Computed values

1. PdMg2Si (P63/mmc): r²SCAN intensity reflection coefficient at 450 nm 50 %, intensity reflection coefficient at 550 nm 52 %, intensity reflection coefficient at 633 nm 53 %, intensity reflection coefficient at 650 nm 52 %
2. LiGeTaO5 (C2/c): r²SCAN average Bader volume of Li 3.4 Å³, average Bader volume of Ge 7.9 Å³, average Bader volume of Ta 8.9 Å³, average Bader volume of O 16.0 Å³
3. Re2PuSr3N8 (P-3m1): r²SCAN zz component of the Re electric-field-gradient tensor in its principal axis system -8.31 ×10²¹ V/m², quadrupole asymmetry parameter for rhenium 0.01, modulus of the rhenium nuclear quadrupole coupling e²Qq/h 390 MHz, highest nuclear quadrupole resonance frequency of rhenium 117 MHz
4. Cr3C2 (R-3c): r²SCAN net spin moment 0.0 μ_B/atom
5. C16H8Br2O4 (C2/c): r²SCAN+rVV10 formation energy -0.1 eV atom⁻¹
6. Ta4Cu2O11 (C2/c): HSE06 calculated min. direct gap 2.77 eV, calculated band gap in the presence of spin-orbit coupling 2.47 eV, calculated minimum direct band gap with spin-orbit coupling 2.72 eV
7. LaIr4Ga6 (P-6m2): r²SCAN intensity reflection coefficient at 450 nm 53 %, intensity reflection coefficient at 550 nm 59 %, intensity reflection coefficient at 633 nm 59 %, intensity reflection coefficient at 650 nm 59 %
8. La3BiSe6 (Cmc21): r²SCAN shifted to the HSE06 gap+SOC n_∞ 2.86, clamped-ion dielectric permittivity ε(∞) 8.17, refractive index at a wavelength of 589 nm 3.18, long-wavelength refractive-index anisotropy 0.277, birefringence at a wavelength of 589 nm 0.764, direct optical absorption onset E_onset at 1 μm⁻¹ 1.74 eV
9. AlSiAsS (P3m1): r²SCAN+rVV10 dE_g/dP -296 meV/GPa, calculated volume deformation potential of the band gap a_V 7.30 eV, calculated dE_g^dir/d ln V 2.49 eV, bulk modulus B 24.6 GPa
10. NpTl2I4Br2 (C2/m): r²SCAN+rVV10 formation energy -1.1 eV atom⁻¹
11. SrPu2Se4 (Cmcm): r²SCAN+rVV10 net spin moment 0.7 μ_B/atom
12. Zn2AuCu2Ti2 (R-3m): r²SCAN Cu–Zn nearest-neighbor distance 2.47 Å, distance between nearest titanium atoms 2.50 Å, Au–Zn nearest-neighbor distance 2.64 Å
13. Ga4Zn2Mg3 (C2/m): r²SCAN modulus of rigidity (G) 24.5 GPa, Young's modulus (Y) 64.8 GPa, Poisson ratio (ν) 0.33, D_calc 4.97 g/cm3, bulk modulus B 59.9 GPa, universal anisotropy factor A_U 0.90
14. MnCe4Br5 (C2/m): r²SCAN+rVV10 zz component of the Mn electric-field-gradient tensor in its principal axis system -11.8 ×10²¹ V/m², quadrupole asymmetry parameter for manganese 0.94, modulus of the manganese nuclear quadrupole coupling e²Qq/h 94.2 MHz, highest nuclear quadrupole resonance frequency of manganese 25.1 MHz
15. Yb2KF7 (Cmmm): r²SCAN electron DOS effective mass 25 mₑ, electron effective density of states (Nc) at 300 K 3.1e+21 per cm³, gap to the next-higher conduction band in the same spin channel 0.00 eV, opposite-spin CB edge relative to the overall CB minimum 4.58 eV, hole effective mass 16 mₑ, hole DOS effective mass 7.4 mₑ
16. SnInHf6 (P4/mmm): r²SCAN unscreened free-carrier plasma energy ħω_p 3.38 eV, minimum unscreened ħω_p over polarizations 3.23 eV, lowest plasmon frequency 16.70 eV, −ε_1/ε_2 at 633 nm 0.49, solar-weighted absorptance of an optically thick sample 39 %, visible light transmittance of a 10 nm film 27 %
17. In2AgPo3I (Cm): r²SCAN+rVV10 shifted to the HSE06 gap n_∞ 3.12, clamped-ion dielectric permittivity ε(∞) 9.76, refractive index at a wavelength of 589 nm 3.55, long-wavelength refractive-index anisotropy 0.084, birefringence at a wavelength of 589 nm 0.359, direct optical absorption onset E_onset at 1 μm⁻¹ 0.79 eV
18. VB3 (Amm2): r²SCAN V 3d contribution to N(E_F) in states per eV per V atom 0.99, B 2p contribution to N(E_F) in states per eV per B atom 0.061
19. IrRh3Ca2 (R-3m): r²SCAN Rh–Ir nearest-neighbor distance 2.64 Å, Ca–Rh nearest-neighbor distance 3.08 Å
20. In3MoZr4 (P4/mmm): r²SCAN Zr 4d contribution to N(E_F) in states per eV per Zr atom 0.97, Mo 4d contribution to N(E_F) in states per eV per Mo atom 0.60, In 5s contribution to N(E_F) in states per eV per In atom 0.041, In 5p contribution to N(E_F) in states per eV per In atom 0.27
21. NaCe5Te8 (I-4): r²SCAN+rVV10 m_e* 39.00 mₑ
22. Sn4Pd3RhCa2 (P-4m2): r²SCAN ρλ figure of merit along the worst transport axis 59.6 ×10⁻¹⁶ Ω m²
23. La5B2O2N4 (C2/m): r²SCAN stiffness matrix element C44 64.5 GPa, stiffness matrix element C55 78.9 GPa, stiffness matrix element C66 65.4 GPa, stiffness matrix element C15 -3.6 GPa, stiffness matrix element C25 7.5 GPa, stiffness matrix element C35 1.4 GPa
24. SrLa2Ag2 (P4/mbm): r²SCAN distance between nearest silver atoms 3.12 Å, La–Ag nearest-neighbor distance 3.24 Å, Sr–Ag nearest-neighbor distance 3.48 Å
25. Al2Ga3Ca3 (Cmcm): r²SCAN K_0 52 GPa
26. Rb3Pm2HoSe6 (C2/m): r²SCAN+rVV10 shifted to the HSE06 gap (remark: 4f levels left out) direct optical absorption onset E_onset at 1 μm⁻¹ 3.33 eV, calculated absorption onset relative to the band gap 0.66 eV, direct optical absorption onset E_onset at 10 μm⁻¹ 3.44 eV, direct optical absorption coefficient α at λ = 589 nm 0.00 per μm, photovoltaic efficiency limit of a 0.5 μm film from direct optical transitions 1.7 %
27. Rb3K3FeBr8 (C2/m): r²SCAN+U+rVV10 shifted to the HSE06 gap direct optical absorption onset E_onset at 1 μm⁻¹ 4.69 eV, calculated absorption onset relative to the band gap 0.84 eV, direct optical absorption onset E_onset at 10 μm⁻¹ 5.31 eV, direct optical absorption coefficient α at λ = 589 nm 0.00 per μm, photovoltaic efficiency limit of a 0.5 μm film from direct optical transitions 0.0 %
28. Co4La2Ge3Sb (P4mm): r²SCAN ρλ figure of merit along the worst transport axis 26.0 ×10⁻¹⁶ Ω m²
29. Ba4La2Cu6O13 (Fmmm): r²SCAN+U largest local spin moment inside an integration sphere 0.59 μ_B, relative energy of the lowest-lying non-altermagnetic spin structure (lowest altermagnet taken as zero) -15 meV per magnetic atom
30. ZnRh4MgSc2 (R-3m): r²SCAN mean imaginary part of the interband dielectric function from 800 to 2500 nm 31
31. K3AlBr6 (Cmc21): r²SCAN+rVV10 average Bader volume of K 22.2 Å³, average Bader volume of Al 5.4 Å³, average Bader volume of Br 45.5 Å³
32. Ga2Cu2CaBa (P-3m1): r²SCAN modulus of rigidity (G) 12.1 GPa, Young's modulus (Y) 33.6 GPa, Poisson ratio (ν) 0.39, D_calc 5.30 g/cm3, bulk modulus B 46.5 GPa, universal anisotropy factor A_U 0.88